compound; symmetry; theory; result
SrIr2SiAs; I4mm; DFT-r2SCAN; "Ir 5d electron count per atom (filled states) 8.1; occupied Ir 5d band center relative to the Fermi level -3.75 eV; Si 3p electron count per atom (filled states) 2.9; occupied Si 3p band center relative to the Fermi level -4.61 eV; As 4s electron count per atom (filled states) 1.7; occupied As 4s band center relative to the Fermi level -12.48 eV"
Na3NiPd2O6; C2/m; r²SCAN+U; total magnetic moment per atom 0.00 μB per atom
AgInZrSe3; P21/m; r²SCAN+rVV10; "Pugh ratio (K/G) 2.14; longitudinal sound velocity 3.19 km s⁻¹; transverse sound velocity 1.71 km s⁻¹; mean acoustic wave velocity 1.91 km s⁻¹; T_Debye 195 K; theoretical minimum κL 0.43 W m-1 K-1"
Mg8RhPd2; Immm; DFT-r2SCAN; "450 nm reflectance 58 %; 550 nm reflectance 57 %; 633 nm reflectance 67 %; 650 nm reflectance 69 %"
A-type neodymium sesquioxide; -; DFT-r2SCAN; conduction-band effective mass 0.81 m0
Y2Pt; C2/m; DFT-r2SCAN; closest Y–Pt contact distance 2.86 Å
BaIrZnGa2; P4/mmm; DFT-r2SCAN; "bare conduction-electron plasma energy Ep 2.92 eV; position of the lowest plasmon resonance 0.67 eV; interband transition threshold 0.65 eV; spectral width of the transmission window above the plasmon 0.00 eV; opaque-surface solar absorptance α_sol 59 %; T_lum (film thickness 10 nm) 28 %"
PbBi2Se4; R-3m; r²SCAN+rVV10; valence-band separation Ev1 − Ev2 0.60 eV
TiNi4Ge; C2/m; DFT-r2SCAN; "average Bader volume per Ti atom 8.9 Å^3; average Bader volume per Ni atom 11.8 Å^3; average Bader volume per Ge atom 13.7 Å^3"
AgZn2F6; P42/mnm; DFT-r2SCAN; mass density 5.22 g/cm3
Hf2Mo3Si; P63/mmc; DFT-r2SCAN; mean imaginary part of the interband dielectric function from 800 to 2500 nm 46
La3Rh2Ga3; P-62m; DFT-r2SCAN; calculated bandgap 0.00 eV